Computed values

Compound; Symmetry; Theory; Result
La6RhSe3S2; C2/m; r2SCAN+rVV10; "5d-projected local density of states at the Fermi level per eV per lanthanum atom 0.79; 4f-projected local density of states at the Fermi level per eV per lanthanum atom 0.12; 4d-projected local density of states at the Fermi level per eV per rhodium atom 0.13; 4p-projected local density of states at the Fermi level per eV per selenium atom 0.071; 3p-projected local density of states at the Fermi level per eV per sulfur atom 0.049"
triclinic Pd13Te2; P-1; r2SCAN; "4d-projected local density of states at the Fermi level per eV per palladium atom 0.61; 5s-projected local density of states at the Fermi level per eV per tellurium atom 0.083; 5p-projected local density of states at the Fermi level per eV per tellurium atom 0.43"